{"formula": "ScF3(100) at its fivefold site", "case": "ligand transfer F* + SiHCl(CH3)2 → Cl* + SiHF(CH3)2, which hands Cl to a top Sc atom (originally bonded to 5 F), 1.62 nm² cell", "xc": "r2SCAN+rVV10", "Bader charge of the reacting Sc atom at the transition state [e]": 2.25, "Bader charge of the reacting F atom at the transition state [e]": -0.84, "Bader charge of the reacting Si atom at the transition state [e]": 2.93, "Bader charge of the reacting Cl atom at the transition state [e]": -0.70}